Computed values

When triclinic C9H12N2O3 [P-1] is calculated with r2SCAN+rVV10, the elastic constant (C24) is 5.3 GPa, the elastic constant (C25) is -2.6 GPa, the elastic constant (C26) is -0.9 GPa, the elastic constant (C34) is 0.9 GPa, the elastic constant (C35) is -2.8 GPa and the elastic constant (C36) is 0.2 GPa.
We ran DFT-r2SCAN on Ba2ScInO6 [Fm-3m] and found that its states at the Fermi level per eV per atom of its element (Ba 5d) is 0.055, its states at the Fermi level per eV per atom of its element (Sc 3d) is 0.043, its states at the Fermi level per eV per atom of its element (In 5s) is 0.003, its states at the Fermi level per eV per atom of its element (In 5p) is 0.019 and its states at the Fermi level per eV per atom of its element (O 2p) is 0.95.
We ran DFT-r2SCAN on TiRhPt [P63/mmc] and found that its bulk modulus is 235 GPa.
When monoclinic Sr2Co(OH)6 [P2_1/c] is calculated with r2SCAN+U shifted to the HSE06 gap, the refractive index at long wavelengths is 1.69, the electronic permittivity is 2.87, the refractive index at 589 nm is 1.71, the birefringence at long wavelengths is 0.006, the birefringence at 589 nm is 0.006 and the Abbe number is 54.
We ran DFT-r2SCAN on Mn4Co3Pt [Pmmm] and found that its nearest neighbours (Mn–Co) is 2.42 Å and its nearest neighbours (Mn–Pt) is 2.54 Å.
We ran r2SCAN+rVV10 on monoclinic Ba3PbI2 [C2/c] and found that its states at Fermi level with spin-orbit coupling is 0.15 per eV per atom.
When MnPdPt4As [P4/mmm] is calculated with DFT-r2SCAN, the plasma frequency is 5.16 eV, the rms Fermi velocity is 7.34 ×10⁵ m/s, the resistivity times mean free path is 14.4 ×10⁻¹⁶ Ω m², the lowest plasma frequency is 5.08 eV, the highest plasma frequency is 5.31 eV and the resistivity times mean free path along best axis is 14.3 ×10⁻¹⁶ Ω m².
We ran DFT-r2SCAN on VFeCu [Cmcm] and found that its unscreened plasma energy of free electrons is 4.44 eV, its least unscreened plasma energy over polarisations is 3.20 eV, its lowest plasmon is 14.72 eV, its sunlight absorbed by an opaque piece is 42 %, its daylight through a 10 nm film is 23 % and its width of hyperbolic range is 0.00 eV.
We ran r2SCAN+U on monoclinic Tl2PuCl6 [P2_1/c] and found that its energy above hull is 0.0 meV/atom and its density is 4.93 g/cm³.
When orthorhombic Zr2Ni2Ga [Immm] is calculated with DFT-r2SCAN, the quadrupole coupling size (Ni) is 13.8 MHz, the highest NQR line (Ni) is 7.41 MHz, the field gradient Vzz (Ga) is 4.00 ×10²¹ V/m², the field gradient's asymmetry (Ga) is 0.90, the quadrupole coupling size (Ga) is 16.5 MHz and the highest NQR line (Ga) is 9.30 MHz.
We ran r2SCAN+rVV10 on orthorhombic BaSrMgAsP [Cmc2_1] and found that its field gradient Vzz (As) is -5.10 ×10²¹ V/m², its field gradient's asymmetry (As) is 0.23, its quadrupole coupling size (As) is 38.3 MHz, its highest NQR line (As) is 19.3 MHz, its field gradient Vzz (P) is 3.58 ×10²¹ V/m² and its field gradient's asymmetry (P) is 0.57.
We ran DFT-r2SCAN on tetragonal Ba2Au4Ge3Sb [P-4m2] and found that its unscreened plasma energy of free electrons is 4.24 eV, its least unscreened plasma energy over polarisations is 2.93 eV, its lowest plasmon is 11.64 eV, its plasmonic quality −ε1/ε2 at 633 nm is 0.14, its sunlight absorbed by an opaque piece is 41 % and its daylight through a 10 nm film is 34 %.